Crystal	Case	Theory	Remark	Result
amorphous In-Ga-Zn oxide (In:Ga:Zn = 10:1:1)	O atom (bonded to 3 In; 3.07 Å from the defect) at an O vacancy holding one H (charge -1; as H on metal; the missing O was bonded to 4 In; nearest metals In at 2.2 Å, In at 2.4 Å, In at 2.5 Å, In at 2.6 Å and In at 2.6 Å)	r²SCAN	not checked against measurements; a learned potential made the glass; it may ionize in a larger cell; metals trap two of the electrons, and in HSE06 such forms are almost never as stable as charge +1; without the cell's charged background, about 0.2 eV higher per unit of positive charge; with the core hole its sign may differ	initial-state O 1s binding-energy shift (relative to its element's mean in the defect-free film) -0.27 eV; initial-state O 1s binding-energy shift (relative to the same atom without the defect) 0.07 eV
InGaZnO₄ (amorphous, low density, 5.24 g/cm³)	O atom (bonded to 2 Ga and 2 Zn; 3.13 Å from the defect) at an O vacancy (charge 0; the missing O was bonded to 2 Ga and 1 Zn; nearest metals Ga at 1.7 Å, Ga at 1.8 Å, Zn at 1.9 Å, Zn at 2.9 Å and Zn at 3.6 Å)	r²SCAN	not checked against measurements; a learned potential made the glass; with the core hole its sign may differ	initial-state O 1s binding-energy shift (relative to its element's mean in the defect-free film) 0.29 eV; initial-state O 1s binding-energy shift (relative to the same atom without the defect) -0.45 eV
a-Ga₂O₃	O atom (bonded to 3 Ga; 2.84 Å from the defect) at an O vacancy (charge +2; the missing O was bonded to 3 Ga; nearest metals Ga at 2.1 Å, Ga at 2.1 Å, Ga at 2.3 Å, Ga at 2.7 Å and Ga at 3.1 Å)	r²SCAN	not checked against measurements; a learned potential made the glass; without the cell's charged background, about 0.2 eV higher per unit of positive charge; with the core hole its sign may differ	initial-state O 1s binding-energy shift (relative to its element's mean in the defect-free film) 0.37 eV; initial-state O 1s binding-energy shift (relative to the same atom without the defect) 0.46 eV
amorphous In-Ga-Zn oxide (In:Ga:Zn = 1:2:1)	O atom (bonded to 1 In, 1 Ga and 1 Zn; 2.69 Å from the defect) at an O vacancy holding one H (charge +1; as H on metal; the missing O was bonded to 1 In, 2 Ga and 1 Zn; nearest metals Zn at 1.9 Å, In at 2.0 Å, Ga at 2.4 Å, Ga at 2.9 Å and Ga at 3.2 Å)	r²SCAN	not checked against measurements; a learned potential made the glass; includes a lasting rearrangement of the glass; without the cell's charged background, about 0.2 eV higher per unit of positive charge; with the core hole its sign may differ	initial-state O 1s binding-energy shift (relative to its element's mean in the defect-free film) -0.31 eV; initial-state O 1s binding-energy shift (relative to the same atom without the defect) -0.01 eV
a-In–Ga–Zn–O with cation ratio In:Ga:Zn = 2:2:1	O atom (bonded to 3 In and 1 Ga; to 2 In and 1 Ga without the defect; 2.68 Å from the defect) at interstitial H (charge -1; as H on metal; nearest metals Ga at 1.6 Å, In at 2.7 Å, Zn at 2.8 Å, In at 3.1 Å and Ga at 3.5 Å)	r²SCAN	not checked against measurements; a learned potential made the glass; usually not the lowest form at this charge; includes a lasting rearrangement of the glass; without the cell's charged background, about 0.2 eV higher per unit of positive charge; with the core hole its sign may differ	initial-state O 1s binding-energy shift (relative to its element's mean in the defect-free film) -0.30 eV; initial-state O 1s binding-energy shift (relative to the same atom without the defect) -0.26 eV
amorphous In-Zn oxide (In:Zn = 1:3)	O atom (bonded to 4 Zn; 2.71 Å from the defect) at an O vacancy (charge 0; the missing O was bonded to 2 In and 1 Zn; nearest metals Zn at 1.6 Å, In at 1.9 Å, In at 2.3 Å, Zn at 2.7 Å and Zn at 3.1 Å)	r²SCAN	not checked against measurements; a learned potential made the glass; it may ionize in a larger cell; with the core hole its sign may differ	initial-state O 1s binding-energy shift (relative to its element's mean in the defect-free film) -0.17 eV; initial-state O 1s binding-energy shift (relative to the same atom without the defect) 0.24 eV
amorphous In-Ga-Zn oxide (In:Ga:Zn = 2:1:1)	O atom (bonded to 2 In and 1 Ga; 3.50 Å from the defect) at an O vacancy (charge +2; the missing O was bonded to 2 In and 1 Zn; nearest metals In at 2.2 Å, Zn at 2.4 Å, In at 2.4 Å, In at 3.1 Å and Zn at 3.2 Å)	r²SCAN	not checked against measurements; a learned potential made the glass; without the cell's charged background, about 0.2 eV higher per unit of positive charge; with the core hole its sign may differ	initial-state O 1s binding-energy shift (relative to its element's mean in the defect-free film) 0.15 eV; initial-state O 1s binding-energy shift (relative to the same atom without the defect) -0.08 eV
amorphous In-Ga-Zn oxide (In:Ga:Zn = 3:2:1)	interstitial H (charge -1; with two electrons trapped on metals)	r²SCAN	not checked against measurements; a learned potential made the glass; without the cell's charged background, about 0.2 eV higher per unit of positive charge; with the core hole its sign may differ; some sites may ionize in a larger cell; some sites include a lasting rearrangement of the glass; most sites are probably less stable than at charge +1	initial-state O 1s binding-energy shift (averaged over the O other than a hydroxyl's within 4 Å of the defect, relative to the same atoms without it, mean over 8 sites) -0.07 eV; initial-state O 1s binding-energy shift (averaged over the O other than a hydroxyl's within 4 Å of the defect, relative to the same atoms without it, lowest of 8 sites) -0.16 eV; initial-state O 1s binding-energy shift (averaged over the O other than a hydroxyl's within 4 Å of the defect, relative to the same atoms without it, highest of 8 sites) 0.10 eV
amorphous In-Ga-Zn oxide (In:Ga:Zn = 1:3:2)	O atom (bonded to 2 Ga and 1 Zn; 2.58 Å from the defect) at an O vacancy (charge 0; the missing O was bonded to 2 In, 1 Ga and 1 Zn; nearest metals In at 1.8 Å, In at 1.9 Å, Ga at 2.2 Å, Zn at 2.5 Å and Ga at 3.6 Å)	r²SCAN	not checked against measurements; a learned potential made the glass; with the core hole its sign may differ	initial-state O 1s binding-energy shift (relative to its element's mean in the defect-free film) 0.09 eV; initial-state O 1s binding-energy shift (relative to the same atom without the defect) 0.41 eV
a-In–Ga–Zn–O with cation ratio In:Ga:Zn = 3:1:2	O atom (bonded to 3 In and 1 Zn; 3.56 Å from the defect) at an O vacancy (charge +2; the missing O was bonded to 3 In and 1 Zn; nearest metals Zn at 1.9 Å, In at 1.9 Å, In at 2.6 Å, In at 2.9 Å and In at 3.0 Å)	r²SCAN	not checked against measurements; a learned potential made the glass; without the cell's charged background, about 0.2 eV higher per unit of positive charge; with the core hole its sign may differ	initial-state O 1s binding-energy shift (relative to its element's mean in the defect-free film) -0.32 eV; initial-state O 1s binding-energy shift (relative to the same atom without the defect) -0.05 eV
a-In–Ga–Zn–O with cation ratio In:Ga:Zn = 5:1:3	O atom (bonded to 3 In and 1 Zn; to 3 In without the defect; 3.63 Å from the defect) at an O vacancy holding one H (charge +1; as H on metal; the missing O was bonded to 3 In and 1 Zn; nearest metals Zn at 1.6 Å, In at 2.1 Å, In at 2.6 Å, Zn at 3.0 Å and In at 3.0 Å)	r²SCAN	not checked against measurements; a learned potential made the glass; without the cell's charged background, about 0.2 eV higher per unit of positive charge; with the core hole its sign may differ	initial-state O 1s binding-energy shift (relative to its element's mean in the defect-free film) -0.34 eV; initial-state O 1s binding-energy shift (relative to the same atom without the defect) -0.09 eV
amorphous In-Ga-O with In:Ga = 1:5	O atom (bonded to 3 Ga; 2.38 Å from the defect) at interstitial H (charge -1; as H on metal; nearest metals Ga at 1.5 Å, Ga at 2.8 Å, Ga at 3.1 Å, Ga at 3.3 Å and In at 3.4 Å)	r²SCAN	not checked against measurements; a learned potential made the glass; usually not the lowest form at this charge; without the cell's charged background, about 0.2 eV higher per unit of positive charge; with the core hole its sign may differ	initial-state O 1s binding-energy shift (relative to its element's mean in the defect-free film) 0.14 eV; initial-state O 1s binding-energy shift (relative to the same atom without the defect) -0.06 eV
amorphous Ga-Zn-O with Ga:Zn = 2:1	O atom (bonded to 2 Ga and 1 Zn; 3.24 Å from the defect) at an O vacancy holding one H (charge -1; as H on metal; the missing O was bonded to 3 Ga; nearest metals Ga at 1.4 Å, Ga at 1.6 Å, Ga at 2.2 Å, Ga at 3.4 Å and Zn at 3.4 Å)	r²SCAN	not checked against measurements; a learned potential made the glass; metals trap two of the electrons, and in HSE06 such forms are almost never as stable as charge +1; without the cell's charged background, about 0.2 eV higher per unit of positive charge; with the core hole its sign may differ	initial-state O 1s binding-energy shift (relative to its element's mean in the defect-free film) -0.23 eV; initial-state O 1s binding-energy shift (relative to the same atom without the defect) -0.23 eV
amorphous In-Ga-O with In:Ga = 2:1	O atom (neighbours In at 2.08 Å (which has 5 O), In at 2.15 Å (5 O), In at 2.15 Å (5 O), In at 2.42 Å (6 O)), defect-free, quenched sample 1	r²SCAN	not checked against measurements; a learned potential made the glass	initial-state O 1s binding-energy shift (relative to its element's mean in the defect-free film) -0.04 eV
a-In–Ga–Zn–O with cation ratio In:Ga:Zn = 2:3:1	O atom (bonded to 2 In and 1 Ga; 3.19 Å from the defect) at an O vacancy holding two H (charge +2; as one H on metal and a hydroxyl; the missing O was bonded to 1 In and 2 Ga; nearest metals Ga at 2.0 Å, In at 2.0 Å, Ga at 2.5 Å, Zn at 3.5 Å and Ga at 3.5 Å)	r²SCAN	not checked against measurements; a learned potential made the glass; without the cell's charged background, about 0.2 eV higher per unit of positive charge; with the core hole its sign may differ	initial-state O 1s binding-energy shift (relative to its element's mean in the defect-free film) 0.06 eV; initial-state O 1s binding-energy shift (relative to the same atom without the defect) 0.06 eV
a-In–Ga–Zn–O with cation ratio In:Ga:Zn = 1:1:4	O atom (bonded to 1 In and 3 Zn; 3.06 Å from the defect) at an O vacancy holding one H (charge -1; as H on metal; the missing O was bonded to 4 Zn; nearest metals Zn at 1.5 Å, Zn at 1.7 Å, In at 2.1 Å, Zn at 2.7 Å and Zn at 3.3 Å)	r²SCAN	not checked against measurements; a learned potential made the glass; it may ionize in a larger cell; metals trap two of the electrons, and in HSE06 such forms are almost never as stable as charge +1; without the cell's charged background, about 0.2 eV higher per unit of positive charge; with the core hole its sign may differ	initial-state O 1s binding-energy shift (relative to its element's mean in the defect-free film) -0.07 eV; initial-state O 1s binding-energy shift (relative to the same atom without the defect) 0.16 eV
a-In–Ga–Zn–O with cation ratio In:Ga:Zn = 3:1:1	O atom (bonded to 2 In, 1 Ga and 1 Zn; 2.85 Å from the defect) (the lower in shift of 2 such) at an O vacancy holding one H (charge -1; as H on metal; the missing O was bonded to 3 In; nearest metals In at 1.8 Å, In at 1.9 Å, In at 2.1 Å, Ga at 3.5 Å and In at 3.7 Å)	r²SCAN	not checked against measurements; a learned potential made the glass; it may ionize in a larger cell; metals trap two of the electrons, and in HSE06 such forms are almost never as stable as charge +1; without the cell's charged background, about 0.2 eV higher per unit of positive charge; with the core hole its sign may differ	initial-state O 1s binding-energy shift (relative to its element's mean in the defect-free film) -0.09 eV; initial-state O 1s binding-energy shift (relative to the same atom without the defect) -0.11 eV
amorphous In-Zn-O with In:Zn = 1:5	O atom (bonded to 1 In and 3 Zn; 3.41 Å from the defect) at interstitial H (charge -1; as a hydroxyl; nearest metals Zn at 2.3 Å, Zn at 2.4 Å, Zn at 2.4 Å, Zn at 2.5 Å and In at 2.8 Å)	r²SCAN	not checked against measurements; a learned potential made the glass; it may ionize in a larger cell; metals trap two of the electrons, and in HSE06 such forms are almost never as stable as charge +1; without the cell's charged background, about 0.2 eV higher per unit of positive charge; with the core hole its sign may differ	initial-state O 1s binding-energy shift (relative to its element's mean in the defect-free film) 0.51 eV; initial-state O 1s binding-energy shift (relative to the same atom without the defect) -0.04 eV
a-In–Ga–Zn–O with cation ratio In:Ga:Zn = 4:1:1	O atom (neighbours Ga at 1.87 Å (which has 5 O), In at 2.10 Å (6 O), In at 2.10 Å (5 O); 2.39 Å from the defect) at an O vacancy (charge +2; the missing O was bonded to 3 In and 1 Zn; nearest metals In at 2.4 Å, In at 2.4 Å, In at 2.5 Å, Zn at 2.5 Å and Zn at 3.2 Å)	r²SCAN	not checked against measurements; a learned potential made the glass; without the cell's charged background, about 0.2 eV higher per unit of positive charge; with the core hole its sign may differ	initial-state O 1s binding-energy shift (relative to its element's mean in the defect-free film) 0.51 eV; initial-state O 1s binding-energy shift (relative to the same atom without the defect) 0.53 eV
amorphous In-Zn oxide (In:Zn = 1:1)	O atom (bonded to 4 In; 3.91 Å from the defect) at interstitial H (charge +1; as a hydroxyl; nearest metals Zn at 2.3 Å, Zn at 2.5 Å, In at 2.6 Å, Zn at 2.9 Å and In at 2.9 Å)	r²SCAN	not checked against measurements; a learned potential made the glass; without the cell's charged background, about 0.2 eV higher per unit of positive charge; with the core hole its sign may differ	initial-state O 1s binding-energy shift (relative to its element's mean in the defect-free film) -0.10 eV; initial-state O 1s binding-energy shift (relative to the same atom without the defect) -0.03 eV
amorphous In-Zn-O with In:Zn = 1:2	O atom (bonded to 1 In and 3 Zn; 2.75 Å from the defect) at an O vacancy holding one H (charge +1; as H on metal; the missing O was bonded to 2 In and 2 Zn; nearest metals Zn at 1.9 Å, In at 2.1 Å, In at 2.3 Å, Zn at 2.9 Å and Zn at 3.5 Å)	r²SCAN	not checked against measurements; a learned potential made the glass; without the cell's charged background, about 0.2 eV higher per unit of positive charge; with the core hole its sign may differ	initial-state O 1s binding-energy shift (relative to its element's mean in the defect-free film) 0.26 eV; initial-state O 1s binding-energy shift (relative to the same atom without the defect) 0.18 eV
amorphous Ga-Zn-O with Ga:Zn = 5:1	O atom (bonded to 3 Ga; 3.71 Å from the defect) at interstitial H (charge -1; as a hydroxyl; nearest metals Ga at 2.4 Å, Ga at 2.4 Å, Zn at 2.9 Å, Ga at 2.9 Å and Ga at 3.3 Å)	r²SCAN	not checked against measurements; a learned potential made the glass; metals trap two of the electrons, and in HSE06 such forms are almost never as stable as charge +1; without the cell's charged background, about 0.2 eV higher per unit of positive charge; with the core hole its sign may differ	initial-state O 1s binding-energy shift (relative to its element's mean in the defect-free film) 0.19 eV; initial-state O 1s binding-energy shift (relative to the same atom without the defect) -0.26 eV
amorphous In-Ga-Zn oxide (In:Ga:Zn = 2:1:2)	O atom (bonded to 3 In and 1 Zn; to 3 In without the defect; 2.36 Å from the defect) at an O vacancy (charge +2; the missing O was bonded to 2 In, 1 Ga and 1 Zn; nearest metals Zn at 1.9 Å, Ga at 2.0 Å, In at 2.4 Å, In at 2.6 Å and Ga at 3.3 Å)	r²SCAN	not checked against measurements; a learned potential made the glass; without the cell's charged background, about 0.2 eV higher per unit of positive charge; with the core hole its sign may differ	initial-state O 1s binding-energy shift (relative to its element's mean in the defect-free film) 0.35 eV; initial-state O 1s binding-energy shift (relative to the same atom without the defect) 0.71 eV
amorphous ZrO₂ film with TiN(001) top and bottom electrodes	model's only O atom bonded to five Zr in the amorphous ZrO2 in a stack	PBEsol on r2SCAN geometries	atoms' shifts narrowly missed their lab check; one small model of the interface; the stack has a lower, rebuilt form; the shift's zero is unsure by a few tenths of an eV	initial-state O 1s binding-energy shift (relative to the mean line 3 to 5.5 Å from the metal in the amorphous ZrO2) -0.30 eV